formula & symmetry & system & method & remark & result \\
\hline
interstitial chlorine in amorphous indium gallium zinc oxide (In:Ga:Zn = 2:1:1) & - & mean over sites & HISS & a learned potential made the glass; not checked against measurements; a lower hop is often missed; one hop doesn't show how mobile it is; the sites that gave a value needn't be typical & lowest single-hop barrier (charge -1, Cl moves to another place) 1.73 eV \\
a-SiC:H with 42 at.% H (modeled as Si₄₀C₄₄H₆₀) & - & reaction Si-CH3 + H2S → Si-SH + CH4 of one molecule with one Si-CH3 bond, at one 1.88 Å bond picked as typical, with the attacked Si bonded to 4 C, and the leaving C to 3 H and 1 Si at angles of 106°, 108° and 120° to the bond & rev-vdW-DF2 on r²SCAN+rVV10 geometries & barely checked against measurements; the glass is a bond-switching model; probably about 0.2 eV too low, to judge by coupled cluster on molecules & transition-state energy (relative to the free gas and the empty glass) 2.06 eV; activation barrier (from the molecule's lowest state beside the bond) 1.55 eV \\
Ga-Zn-O in the amorphous phase (Ga:Zn at. ratio 1:1) & - & O atom (bonded to 2 Ga and 2 Zn; 2.96 Å from the defect) at an O vacancy holding one H (charge +1; as H on metal; the missing O was bonded to 2 Ga and 1 Zn; nearest metals Ga at 1.8 Å, Zn at 2.0 Å, Ga at 3.1 Å, Ga at 3.5 Å and Zn at 3.6 Å) & HSE06 on r²SCAN geometries & such values missed their lab check; a learned potential made the glass & quadrupole coupling C_Q of ¹⁷O -4.15 MHz \\
4H-SiC & P63mc & Nb on Si's site, 4H polytype, charge -1, spin 1, on the quasi-cubic site of Si, about C3v symmetry, nucleus: Si with 4 C at 1.85 to 1.91 Å, 3.3 Å from the atom with the most spin, mean of 3 alike & PBEsol on HSE06 geometries & - & net spin on the atom (in its Voronoi cell) 0.019 electrons \\
NH₂N* → NH₂* + N* on Rh(100) & - & - & r²SCAN+rVV10//rev-vdW-DF2 & not checked against measurements & reaction energy (each species adsorbed separately) -1.56 eV \\
gas-phase reaction HfCpCl3 + Si(NH2)(OSiH3)3 → Hf(NHSi(OSiH3)3)CpCl2 + HCl & - & second reactant: a molecular model of an amino group on oxide; surface modeled: silicon oxynitride & r²SCAN-D4//ωB97X-D3(BJ) & not checked against measurements; the saddle lies below the separated products; another of the model's groups binds in the highest saddle, which may lie too low & activation enthalpy at 298 K (from separated reactants, singlet path) 33.1 kJ/mol \\
initially bare amorphous InGaZnO4, after adsorbing 7.7 HCl per nm² & - & removal of one surface atom as InCl3(g), 1.16 nm² cell & r²SCAN+rVV10 & not checked against measurements; a rebuilt layer, which a real surface needn't reach; an upper bound; one patch of a glass that a learned potential made & removal energy (at the easiest site found, with any ligands taken from the surface) 4.39 eV \\
adsorbed Ir monomer on compressively strained Pt(111) (1.5%, biaxial) & - & - & transition-state theory on RPBE with r²SCAN+rVV10's prefactor & not checked against measurements & rate per path of hopping in the easiest direction (25 °C) 5.6e+07 s⁻¹; rate per path of hopping in the easiest direction (100 °C) 4.7e+08 s⁻¹; rate per path of hopping in the easiest direction (250 °C) 5.2e+09 s⁻¹; rate per path of hopping in the easiest direction (400 °C) 2e+10 s⁻¹ \\
the aqueous oxidation of the Si-B bond of SiH2(OH)-BH3⁻ (a cluster model of boron-doped silicon) by ClO⁻ & - & 3 further explicit waters, etchant at 1 mol/L, one-step oxidation & ωB97M-V/C-PCM//B3LYP-D4 & this method missed its lab check; continuum solvation is poor at so high a charge; only the oxidant's O transfer was searched, and its Cl transfer may be much faster & Gibbs energy barrier at 25 °C (largest rise from the reactants or any minimum reached first) 85.6 kJ/mol; log10 of the Eyring rate per bond in s⁻¹ (25 °C, 1 mol/L of etchant) -2.2 \\
zinc-blende SiGe & - & phosphorus-vacancy pair (P_Si–V_Ge), an ordered alloy, net spin 1 μB at charge 0 and 0 μB at charge -1 & DFT-HSE06 & the same atoms are lower as another defect; such values missed their lab check & emission width at 0 K (electron capture at charge 0) 0.07 eV; emission width at 0 K (hole capture at charge -1) 0.04 eV \\
CoCp2 adsorbed on bare Cu2O(111) & - & coverage 0.81 per nm², intact & r²SCAN+rVV10 & partly dissociated, with a bond stretched by over 18%; a dense layer's value rather than a lone molecule's; the surface is metastable, as it has a lower form & deformation energy of the surface 0.79 eV; deformation energy of the adsorbate 2.91 eV; interaction energy of the deformed adsorbate and surface -5.65 eV; nonlocal dispersion term of the adsorption energy -0.72 eV \\
amorphous In-Ga oxide (In:Ga = 1:2) & - & Ga atom (bonded to 5 O; 3.54 Å from the defect) at an O vacancy (charge 0; the missing O was bonded to 3 Ga; nearest metals Ga at 1.6 Å, Ga at 1.7 Å, Ga at 2.3 Å, Ga at 2.9 Å and Ga at 3.1 Å) & DFT-r2SCAN & not checked against measurements; a learned potential made the glass; with the core hole its sign may differ & initial-state Ga 1s binding-energy shift (relative to its element's mean in the defect-free film) 0.03 eV; initial-state Ga 1s binding-energy shift (relative to the same atom without the defect) -0.07 eV \\
polar orthorhombic (Pca21) HfO2 with Si on 6.25% of the cation sites and Sn on 6.25% of the cation sites & - & stress-free, one quasi-random Hf28Si2Sn2O64 cell, single domain, axis 1 the long one and 3 along the polarization as counted from fluorite & DFT-PBEsol & not checked against measurements; the polar phase is strongly distorted & elastic constant C11 226 GPa; elastic constant C22 366 GPa; elastic constant C33 347 GPa; elastic constant C23 130 GPa; elastic constant C13 53 GPa; elastic constant C12 108 GPa \\
molybdenum monocarbide & P-6m2, hexagonal & lithium diffusion via vacancies, on Mo's site, paired with a vacancy of Mo & RPBE on r²SCAN geometries & not checked against measurements & solute-vacancy binding energy (positive if they attract) 0.48 eV \\
AlN(10-10) surface with each top-layer Al capped by one NH₂ and each top-layer N by one H & - & band of the N-H stretch of hydrogen-bonded NH bonded to three Al (one mode per cell) at the reacting site before the step N-H* + N-Hf(NH2)3* → (N)2Hf(NH2)2* + NH3 (earlier: HfCl4 binds at N-H and loses Cl as HCl, then NH3 replaces the grafted group's Cl with NH2, releasing HCl (three times)), 0.9 nm² cell & r²SCAN+rVV10 & rough for a hydrogen-bonded group & anharmonic wavenumber (Morse estimate) 2990 cm-1 \\
Sc substituting for Hf near the a-HfO₂/a-InGaZn₄O₇ interface & - & 0.7 Å into the amorphous HfO2 from interface 1, at a site bonded to 5 O & DFT-HSE06 & one site in one model; involves a charge at which the stack's own anions bond to each other; this method missed its lab check & effective correlation energy U (charge 0) -0.17 eV \\